Simulation summary

crystal & space group & system & functional & remark & result \\
\hline
dissociative electron capture by In(SH)₂ in the gas phase giving In(SH) + SH⁻ & - & - & B2GP-PLYP-D3(BJ)//ωB97X-D3(BJ) & not checked against measurements & thermochemical threshold Eth(0 K) -0.85 eV \\
reaction HMe-amd* → Me-amd* + H* on Ir(111) & - & HMe-amd: N,N'-dimethylacetamidine, Me-amd: N,N'-dimethylacetamidinate & r2SCAN+rVV10//rev-vdW-DF2 & not checked against measurements & reaction energy with each species adsorbed separately -0.17 eV \\
hexagonal Ti₂AlN & P6₃/mmc & migration of the Mo interstitial & PBEsol on r2SCAN geometries & not checked against measurements & in-plane migration barrier, (001) plane 0.36 eV; transition-state solution energy of Mo, highest saddle, vs. elemental bulk Mo 3.81 eV \\
SiMe3F adsorbed on Ru(0001), with a full layer of H in fcc hollows & - & coverage 0.99 per nm², intact & rev-vdW-DF2 & not checked against measurements & adsorption energy, negative when adsorption is favourable -0.32 eV \\
oxygen ingress at the θ-CuAl₂(001) surface with Al termination & - & the most weakly bound atom of an adsorbed layer of 9.6 O atoms/nm² (7 per cell), with the others left on the surface, from its most stable site up to 2.15 Å deep to that 2.15 to 5 Å deep & RPBE + harmonic transition-state theory on rescaled rev-vdW-DF2 geometries and vibrations & not checked against measurements; the layer reconstructs the surface, and other reconstructions may be lower; a host atom moved far off its site; a whole plane shifted sideways, so it may depend on the slab's size & base-10 logarithm of the rate constant in s⁻¹ at 200 °C 1.3; base-10 logarithm of the rate constant in s⁻¹ at 300 °C 3.3; base-10 logarithm of the rate constant in s⁻¹ at 400 °C 4.8 \\
t-phase (P42/nmc) HfO₂ with Sc dopants on 6.25% of cation sites and both compensating (1.56%) and uncompensated (1.56%) vacancies on the O sublattice & - & stress-free, one quasi-random Hf30Sc2O62 cell & r2SCAN+rVV10 & not checked against measurements; the tetragonal cell is distorted, and is tetragonal only on average & average high-frequency dielectric constant ε∞ 4.87 \\
rhombohedral indium gallium zinc oxide & R3m & substitutional Sc on the Zn site, ordered model, charge +1, no free-carrier scattering, 1e20 defects/cm³, averaged over directions & PBEsol (partly with r2SCAN force constants) + T-matrix and Boltzmann transport & the same calculation in r2SCAN missed its lab check on dopants that give free carriers; the defect's scattering is probably a little low; the real, disordered material conducts heat much less well; probably a little high, from the phonon mesh & reduction in lattice thermal conductivity at 300 K 4.4 %; added lattice thermal resistivity Δ(1/κL) at 300 K 2.0 m K/kW \\
reaction Al(CH3)3(g) + 1/3 [CuI]3(g) → Cu(s) + Al(CH3)2I(g) + CH3(g) & - & - & ωB97M-V with measured sublimation enthalpies & this method missed its lab check & ΔH(298 K) of reaction 0.96 eV \\